Computed values

formula & symmetry & case & functional & mean transverse strain ε_trans [%] \\
\hline
SnPbSeTe & R3m, rhombohedral & uniaxial strain ∥ [0001]: -2.4% & rev-vdW-DF2 & 0.839 \\
SrCoNO₂ & P4/mmm, tetragonal & uniaxial strain ∥ [110]: +2.4% & PBEsol & -0.455 \\
Ru₂Co₂PtAl₅ & P4mm, tetragonal & uniaxial strain ∥ [001]: -2.4% & PBE & 0.752 \\
Ge2SbAsTe5 & P3m1 & -0.8% uniaxial strain along [1-100] & rev-vdW-DF2 & 0.231 \\